## rhombohedral Ba₂BiTaO₆
r2SCAN results
V/N: 15.8 A^3/atom

## barium tetraborate (BaB₄O₇) (space group R-3, No. 148)
r²SCAN+rVV10 results
magnetic moment: 0.00 μB/atom

## Dion–Jacobson rubidium lanthanum tantalate
r2SCAN results
ε(0): 39.2

## dicopper antimonide (Cu₂Sb) (space group P4/nmm, No. 129)
r2SCAN results
ρ: 8.53 g/cm³
energy relative to competing phases: 31 meV/atom
cohesive energy of the solid: 3.41 eV per atom
N(EF): 0.27 per eV per atom
expt.: density = 8.42 g/cm³ (cuprostibite, calculated from cell, natural mineral, X-ray)